First-principles data

HSE06@PBE gives a free-standing 2D crystal of PtTeS a computed band gap E$_g$ of 0.9 eV.